Calculations on YZr2Si2 [P4/mbm, tetragonal] with r2SCAN meta-GGA yield an interband contribution to ε_2 at 3 eV of 15 and an interband contribution to ε_2 at 5 eV of 11. With r2SCAN meta-GGA, we obtain for RhCu6 [R-3m, rhombohedral] an abs. cross section per particle volume (small sphere in water, 400–700 nm) of 18 μm²/μm³ and an abs. cross section per particle volume (small sphere in water, 700–1350 nm) of 3.6 μm²/μm³. Calculations on CaPtGeSi [Cmcm, orthorhombic] with r2SCAN meta-GGA yield a density of states at the Fermi level of 0.35 per eV per atom. With r2SCAN meta-GGA, we obtain for TiPd5Cu2 [I4/mmm] an interband contribution to ε_2 at 0.5 eV of 45, an interband contribution to ε_2 at 0.75 eV of 61, an interband contribution to ε_2 at 1 eV of 69, an interband contribution to ε_2 at 1.25 eV of 58, an interband contribution to ε_2 at 1.5 eV of 50 and an interband contribution to ε_2 at 2 eV of 36. Calculations on 6H-caesium nickel fluoride [P6_3/mmc, hexagonal] with r2SCAN+U shifted to the HSE06 gap yield a RI at 589 nm (polarization ⊥ c) of 1.61 and a RI at 589 nm (along c) of 1.62. Calculations on Sc3RhGa3Si2 [P-62m] with r2SCAN meta-GGA yield a plasma frequency of 2.86 eV, an RMS Fermi velocity of 4.43 ×10⁵ m/s, a resistivity–mean free path product (ρλ) of 28.2 ×10⁻¹⁶ Ω m², a minimum plasma frequency of 2.81 eV, a highest plasma frequency ω_p in any direction of 2.95 eV and a ρ × λ (best axis) of 22.7 ×10⁻¹⁶ Ω m². With r2SCAN meta-GGA, we obtain for BaIrCuAl5 [Imm2] a Ba-5d N(E_F) per eV per Ba atom of 0.31, an Ir-5d N(E_F) per eV per Ir atom of 0.33, a Cu-3d N(E_F) per eV per Cu atom of 0.050 and an Al-3p N(E_F) per eV per Al atom of 0.22. With r2SCAN meta-GGA, we obtain for Sm2FeN3 [Immm] (remark: 4f levels left out) a calculated minimum direct band gap of 0.78 eV. Calculations on Bi3AuO7 [C2221] with r2SCAN meta-GGA yield an average net Bader charge per Bi atom of 2.01 e, an average net Bader charge per Au atom of 1.63 e and an average net Bader charge per O atom of -1.09 e. With r2SCAN+rVV10, we obtain for CsAgHgTe2 [C2/m, monoclinic] a volume per atom of 36 Å³ per atom. With r2SCAN shifted to the HSE06 gap, we obtain for InHfRuO6 [P4_2nm, tetragonal] a RI at 589 nm (polarization ⊥ c) of 2.60 and a RI at 589 nm (along c) of 2.61. With r2SCAN meta-GGA, we obtain for Ni6PdPt12 [R-3] a magnetisation μ_0M of 0.42 T and a spin polarisation at the Fermi level of -47 %. With r2SCAN+rVV10, we obtain for Ba2GeSb2 [P2_1/c, monoclinic] an average net Bader charge per Ba atom of 1.29 e, an average net Bader charge per Ge atom of -0.30 e and an average net Bader charge per Sb atom of -1.14 e. With r2SCAN meta-GGA, we obtain for Ba2MnSe2F2 [P-4m2] a shear modulus of elasticity of 25.7 GPa, a Young's modulus of elasticity of 65.8 GPa, a transverse contraction ratio of 0.28, a ρ_calc of 5.17 g/cc, a K of 49.5 GPa and a universal anisotropy of 0.73. Calculations on Ca2Zn3 [Cmcm, orthorhombic] with r2SCAN meta-GGA yield an incompressibility of 39 GPa. With r2SCAN meta-GGA, we obtain for BaB2S4 [Cccm] an average net Bader charge per Ba atom of 1.55 e, an average net Bader charge per B atom of 1.63 e and an average net Bader charge per S atom of -1.20 e. With r2SCAN meta-GGA, we obtain for Rb3NpO4(OH)2·H2O [P2_1/c, monoclinic] an incompressibility of 29 GPa. Calculations on MgNi2As2 [C2/m, monoclinic] with r2SCAN meta-GGA yield a real part of the dielectric function at 633 nm of 1.7 and an ε_2 at 633 nm of 17. With r2SCAN+rVV10, we obtain for PtSe2O5 [C2/c, monoclinic] an electron effective mass for density of states calculations of 3.0 mₑ, a N_c at 300 K of 1.3e+20 per cm³, an energy separation between the two lowest conduction bands of 0.61 eV, a hole effective mass of 0.99 mₑ, a density-of-states mass m_d* for holes of 6.0 mₑ and an effective DOS N_v (T = 300 K) of 3.7e+20 per cm³. With r2SCAN meta-GGA, we obtain for Hf3TiRu4 [Pmmm, orthorhombic] a mean interband ε″ (800–2500 nm) of 23. With r2SCAN meta-GGA, we obtain for KBa2Os3O12 [R-3m, rhombohedral] a ⟨V_Bader⟩(K) of 16.6 Å^3, a ⟨V_Bader⟩(Ba) of 24.8 Å^3, a ⟨V_Bader⟩(Os) of 9.9 Å^3 and a ⟨V_Bader⟩(O) of 13.3 Å^3. Calculations on C6H6ClCuNO3 [P-1, triclinic] with r2SCAN+rVV10 yield a B/G ratio of 2.52, a longitudinal sound velocity of 4.45 km/s, a S-wave velocity V_S of 2.27 km/s, a mean sound speed of 2.54 km/s, a T_D of 350 K and a minimum lattice contribution to the thermal conductivity of 1.1 W m⁻¹ K⁻¹. With r2SCAN+rVV10, we obtain for Cs2AuCl5 [I4mm, tetragonal] a shortest Au–Cl bond length of 2.32 Å and a shortest Cs–Cl bond length of 3.57 Å. Calculations on Mn3Fe2V(PO4)6 [P1, triclinic] with r2SCAN+U yield a C44 of 59.0 GPa, a C55 of 53.1 GPa, a C66 of 49.8 GPa, a C14 of 0.5 GPa, a C15 of 7.3 GPa and a C16 of -1.2 GPa. With r2SCAN meta-GGA, we obtain for Ca3Ni6IrB2 [R-3m, rhombohedral] a Ca-3d N(E_F) per eV per Ca atom of 0.22, a Ni-3d N(E_F) per eV per Ni atom of 0.53, an Ir-5d N(E_F) per eV per Ir atom of 0.79 and a B-2p N(E_F) per eV per B atom of 0.28. With r2SCAN+rVV10, we obtain for Tilden's reagent (NOCl) [P2_1/c, monoclinic] a m_e* of 3.80 mₑ. Calculations on NiSnTe [Pca2_1, orthorhombic] with r2SCAN meta-GGA yield a Te 5s PDOS per atom integrated over occupied states of 1.8, a centre of gravity of the occupied Te 5s states with respect to the Fermi energy of -11.60 eV, a Te 5p PDOS per atom integrated over occupied states of 4.3 and a centre of gravity of the occupied Te 5p states with respect to the Fermi energy of -3.37 eV. With r2SCAN meta-GGA, we obtain for Ba2Pt4Ga3Al [P-4m2, tetragonal] an average net Bader charge per Ba atom of 1.29 e, an average net Bader charge per Pt atom of -1.42 e, an average net Bader charge per Ga atom of 0.47 e and an average net Bader charge per Al atom of 1.69 e. Calculations on Mg3Si2 [P4_32_12, tetragonal] with r2SCAN meta-GGA yield a volume per atom of 19 Å³ per atom. With r2SCAN meta-GGA, we obtain for Sc4RuIr3 [I4/mmm, tetragonal] a Sc 3d PDOS per atom integrated over occupied states of 1.9, a centre of gravity of the occupied Sc 3d states with respect to the Fermi energy of -2.45 eV, a Ru 4d PDOS per atom integrated over occupied states of 7.5, a centre of gravity of the occupied Ru 4d states with respect to the Fermi energy of -1.83 eV, an Ir 5d PDOS per atom integrated over occupied states of 8.1 and a centre of gravity of the occupied Ir 5d states with respect to the Fermi energy of -2.77 eV. With r2SCAN+rVV10, we obtain for C12H11ClN2O8 [C2/c, monoclinic] an electron m* at 2° relative to [10−1] of 2.0 mₑ, an electron m* at 13° relative to [101] of 4.4 mₑ and an electron mass parallel to the b-axis of 5.7 mₑ. With r2SCAN+SOC, we obtain for CoAlO3 [R-3, rhombohedral] a magnitude of the valence-band spin splitting of 0.00 meV, a valence-band spin-splitting coefficient α of 0.00 eV Å, a spin splitting Δ_CB of 0.00 meV and a conduction band spin splitting parameter α_c of 0.00 eV Å.